Task: estimate the r2SCAN+rVV10 result for rutile-type TiO2 with 2 substitutional Sc on the Ti sublattice and 1 vacancy on the O sublattice per 12-formula-unit cell (Pm-symmetry configuration, lowest in energy of those found, stress σ = 0) (remark: not checked against measurements; the rutile cell can't hold a distortion that may lower it).
Answer: O-projected weight of the valence band edge 0.98, Ti contribution to the conduction band minimum 0.89 and O contribution to the conduction band minimum 0.09

Q: What does LAK on r2SCAN geometries give for a Ga atom (bonded to 4 O and 1 H; to 4 O without the defect; 1.70 Å from the defect) at interstitial H (charge -1; as H on metal; nearest metals Zn at 1.7 Å, Ga at 1.7 Å, Zn at 2.8 Å, Zn at 2.9 Å and Ga at 3.1 Å) in amorphous In-Ga-Zn oxide (In:Ga:Zn = 5:1:3) (remark: such values missed their lab check; a learned potential made the glass; usually not the lowest form at this charge; includes a lasting rearrangement of the glass)?
A: The ⁷¹Ga quadrupole coupling C_Q (eQV_zz/h) is -21.8 MHz.